Simulation summary

Mo((CH3)3CN)2(N(CH3)2)2 adsorbed on Mo(321) precovered with 5.4 CO per nm², cell cross-section 1.67 nm^2 by optB88-vdW//rev-vdW-DF2 (remark: the same calculation in rev-vdW-DF2 missed its lab check on clean surfaces; an adsorbed state may be short-lived) => change in adsorption energy from the clean surface (positive if weaker) 1.16 eV
a shorted capacitor of tetragonal (P4mm) PbTiO3 (001) on SrO-ended SrRuO3(001) and under Ir(001), 17 cation planes thick, ending in TiO2, cubic perovskite SrRuO3 and fcc Ir strained to fit the film, abrupt single-domain model, polarized away from the top interface, reached by spontaneous reversal from the opposite polarity, planes counted from the interface that the polarization points away from by r2SCAN+rVV10 (remark: not checked against measurements) => mean cation Bader charge in cation plane 1 2.20 e, mean cation Bader charge in cation plane 2 1.44 e, mean cation Bader charge in cation plane 3 2.30 e, mean cation Bader charge in cation plane 4 1.43 e, mean cation Bader charge in cation plane 5 2.30 e, mean cation Bader charge in cation plane 6 1.43 e
[CrF3(H2O)2]⁻ anion in water, square pyramidal, quintet by B3LYP-D4/C-PCM with 12 explicit outer waters => number of hydrogen bonds accepted from the outer waters 7
a-HfO2 with OH coverage of 6.7 nm⁻², C atom (bonded to 3 H and Si; one of 3 alike) of intact adsorbed SiMe3F, adsorbed at a surface density of 0.84 × 10¹⁴ per cm² by r2SCAN on r2SCAN+rVV10 geometries (remark: one small patch, and a learned potential made the glass) => Bader charge of C (ground state) -0.82 e, Bader charge of C (with the core hole, counting its charge) -1.44 e, adsorbate's gain of Bader electrons with the core hole (which overstates the charge transfer) 0.07, range of the initial-state C 1s shifts over the like atoms (highest less lowest) 0.39 eV
(2×1)-reconstructed Si(100) surface with each dimer atom capped by one F, C atom (bonded to H, 2 C and Zr; one of 5 alike) of intact adsorbed ZrCp(NMe2)3, adsorbed at a surface density of 0.85 × 10¹⁴ per cm² by r2SCAN on r2SCAN+rVV10 geometries (remark: at best metastable, as a reacted form is lower) => Bader charge of C (ground state) -0.11 e, Bader charge of C (with the core hole, counting its charge) -1.26 e, adsorbate's gain of Bader electrons with the core hole (which overstates the charge transfer) 0.11, range of the initial-state C 1s shifts over the like atoms (highest less lowest) 0.13 eV
AlGa3P4 in No. 215, palladium substituting for aluminum (Pd_Al), ordered phase of the alloy by HSE06 (remark: a charge may not be stable) => lowest stable charge -3 e
gaseous PdCp2⁺, doublet, cation of: bis(cyclopentadienyl)palladium by ωB97X-D3(BJ) (remark: a structure keeps a stray imaginary mode) => Hirshfeld charge on the Pd atom 0.78 e, Hirshfeld charge on each cyclopentadienyl ligand 0.11 e, Hirshfeld spin population on the Pd atom 0.43, Hirshfeld spin population on each cyclopentadienyl ligand 0.29
clean Cu(111) surface, C atom (bonded to 3 H and Al; one of 2 alike) of intact adsorbed AlMe2(OiPr), adsorbed at a surface density of 0.67 × 10¹⁴ per cm² by PBEsol ΔSCF on r2SCAN+rVV10 geometries (remark: its lab check passed, but had no case like this) => core-level C 1s binding energy (from the Fermi level, calibrated to one measured line) 282.88 eV
amorphous In-Ga-Zn oxide (In:Ga:Zn = 2:1:3), Zn atom (bonded to 4 O; 3.25 Å from the defect) at interstitial H (charge -1; as a hydroxyl; nearest metals Zn at 2.4 Å, Ga at 2.4 Å, Zn at 2.4 Å, Zn at 2.7 Å and Ga at 3.1 Å) by LAK on r2SCAN geometries (remark: such values missed their lab check; a learned potential made the glass; it may ionize in a larger cell; metals trap two of the electrons, and in HSE06 such forms are almost never as stable as charge +1) => quadrupole coupling C_Q of ⁶⁷Zn 25.5 MHz
AlGaSb2 in No. 115, hafnium substituting for aluminum (Hf_Al), ordered phase of the alloy by r2SCAN+rVV10 with HSE06 band edges (remark: this method missed its lab check on levels) => zero phonon line (hole capture at charge 0) 0.83 eV, relaxation energy (hole capture at charge 0) 0.05 eV, emission width at 300 K (hole capture at charge 0) 0.12 eV
low-cristobalite SiO2(101) (single-silanol coverage: 4.9 nm⁻²), band of the antisymmetric Si-C stretch of CH3 bonded to Si (mixed with the rock of CH3 bonded to Si; one mode per cell) at the reacting site after the step O-H* + SiMe3(NMe2) → O-SiMe3* + HNMe2, supercell cross-section 1.6 nm² by HSE06-D3(BJ) (remark: the product may have lower forms) => mean length of the stretching bonds 1.862 Å
a-In-Ga-O (cation ratio In:Ga = 1:2), H atom (neighbours Ga at 1.54 Å (which has 3 O), Ga at 1.94 Å (5 O); nearest O at 2.34 and 2.57 Å) at an O vacancy holding one H (charge 0; as H on metal; the missing O was bonded to 1 In and 2 Ga; nearest metals Ga at 1.7 Å, Ga at 1.9 Å, Ga at 3.0 Å, Ga at 3.2 Å and In at 3.3 Å) by LAK on r2SCAN geometries (remark: a learned potential made the glass; it may ionize in a larger cell; this form is never the stable one in HSE06) => net s spin on the atom (in its PAW sphere) 0.001 electrons
pristine surface of amorphous Al2O3, C atom (bonded to 2 C and O, and to O of the surface) of intact adsorbed acetylacetone (enol), adsorbed at a surface density of 0.90 × 10¹⁴ per cm² by r2SCAN ΔSCF on r2SCAN+rVV10 geometries (remark: not checked against measurements; one small patch, and a learned potential made the glass; at best metastable, as a reacted form is lower) => core-level C 1s binding-energy shift (relative to C bonded to O and 2 C in gaseous Hacac, 1.25, 1.43 and 1.50 Å from its heavy neighbours) 1.33 eV, initial-state part of the C 1s shift (relative to C bonded to O and 2 C in gaseous Hacac, 1.25, 1.43 and 1.50 Å from its heavy neighbours) 2.13 eV, final-state (screening) part of the C 1s shift (relative to C bonded to O and 2 C in gaseous Hacac, 1.25, 1.43 and 1.50 Å from its heavy neighbours) -0.80 eV
Ti2N in No. 136, bound Ar–vacancy pair, with the vacancy on the Ti site,, 4 N and 5 Ti around the argon atom by r2SCAN => shortest Ar-N distance 2.43 Å, shortest Ar-Ti distance 2.53 Å, distance of Ar from the nearest ideal Ti site (a vacated one) 1.21 Å
reaction Ti(N(CH3)2)2Cl2* → Ti(N(CH3)2)Cl2* + N(CH3)2* on Si-terminated C54-TiSi2(111) precovered with 8.8 Si per nm², cell cross-section 1.36 nm^2 by r2SCAN+rVV10//rev-vdW-DF2 (remark: the same calculation in rev-vdW-DF2 missed its lab check on clean surfaces' barriers; DFT didn't follow the whole path; it binds differently on the clean surface) => energy of the transition state less that on the clean surface, both relative to the gas 0.75 eV
zinc on the aluminum site near the interface of a-Al2O3 on a-InGaZnO4, interface 2, depth 1.3 Å into a-Al2O3, 4 oxygen neighbors by HSE06 (remark: one site in one model) => net spin moment (charge state -1) 0.00 μB, length of the Zn atom's shortest bond, to O (charge state -1) 1.876 Å, intrinsic atomic orbital (IAO) charge of the Zn atom (charge state -1) 1.54 e